When tetragonal platinous sulfide (biaxially strained by -3% in the (100) plane) is calculated with MACE-MPA-0 (machine-learned potential), the lowest optical phonon at the zone centre (negative if imaginary) is 91.71 cm⁻¹.
We ran SevenNet-0 (machine-learned potential) on a sheet of In2SeS (-1% biaxial strain in its plane) and found that its lowest optical phonon at the zone centre (negative if imaginary) is 26.57 cm⁻¹.
We ran MACE-MPA-0 (machine-learned potential) on trigonal CaCdZnSe3 in P3m1 and found that its lowest optical phonon at the zone centre (negative if imaginary) is 21.65 cm⁻¹.
When cubic spinel zinc indate is calculated with DFT-PBE, the lowest optical phonon at the zone centre (negative if imaginary) is 76.01 cm⁻¹.
When orthorhombic GeSi3C4 in Pmm2 is calculated with PET-MAD-S 1.6 (machine-learned potential), the lowest optical phonon at the zone centre (negative if imaginary) is 215.6 cm⁻¹.
When trigonal Pb3Ge13 in P3m1 is calculated with DFT-PBE, the lowest optical phonon at the zone centre (negative if imaginary) is 19.82 cm⁻¹.
We ran DFT-PBEsol on GaAl3N4 in P-43m (at 8 GPa) and found that its lowest optical phonon at the zone centre (negative if imaginary) is 243.3 cm⁻¹, its mean electronic relative permittivity is 4.834, its long-wavelength refractive index (mean over directions) is 2.199 and its birefringence (extraordinary less ordinary index) is 0.000.
When orthorhombic Cs3Cl2Br in Immm is calculated with PET-MAD-S 1.6 (machine-learned potential), the lowest optical phonon at the zone centre (negative if imaginary) is 37.47 cm⁻¹.
We ran Tersoff (force field) on Ge3Si in P3m1 and found that its lowest optical phonon at the zone centre (negative if imaginary) is 80.04 cm⁻¹.
When AuGaS2 in P3m1 is calculated with PET-MAD-S 1.6 (machine-learned potential), the lowest optical phonon at the zone centre (negative if imaginary) is -43.74 cm⁻¹.
We ran PET-OMat-S+D3(BJ) (machine-learned potential) on cubic K2AgGaF6 in Fm-3m and found that its lowest optical phonon at the zone centre (negative if imaginary) is -85.06 cm⁻¹.
We ran PET-MAD-S 1.6+D3(BJ) (machine-learned potential) on trigonal TiSnSe4 in P3m1 and found that its lowest optical phonon at the zone centre (negative if imaginary) is 21.03 cm⁻¹.